Computed values

[HSE06 (partly with r2SCAN force constants) + T-matrix and Boltzmann transport] ZnTe, substitutional carbon on the zinc site (CZn), neutral, defect concentration 1 × 10²⁰ cm⁻³ (remark: the same calculation in r2SCAN missed its lab check; from a small supercell, whose images affect the defect strongly): lattice contribution to the thermal conductivity at 200 K = 12.6 W/mK, lattice contribution to the thermal conductivity at 400 K = 7.52 W/mK, lattice contribution to the thermal conductivity at 600 K = 5.24 W/mK
[PBEsol (partly with r2SCAN force constants) + T-matrix and Boltzmann transport] diamond (C), copper interstitial (Cuᵢ), defect charge -2, spin moment 1 μB, 1×10²⁰ defects per cm³, phonon-electron scattering not included (remark: the same calculation in r2SCAN missed its lab check on dopants that give free carriers; leaves out scattering by the defect's spin or reorientation; from a small supercell, whose images affect the defect strongly): lattice contribution to the thermal conductivity at 200 K = 428 W/mK, lattice contribution to the thermal conductivity at 400 K = 300 W/mK, lattice contribution to the thermal conductivity at 600 K = 284 W/mK